Calculated properties

Task: estimate the r2SCAN result for SrYB₂O₆ (R3̄, #148).
Answer: colour CIELAB (L*) 20, colour CIELAB (a*) 17, colour CIELAB (b*) -6 and colour CIELAB (C*) 18